Computed values

* HfTiSnPtSe8 [P2/m]: HSE06+D3(BJ) (remark: doubtful: the cell and its end members may not have kept one structure) Hf2SnPtSe8–Ti2SnPtSe8 mixing energy (P2/m endmembers as reference) 1.186 meV/atom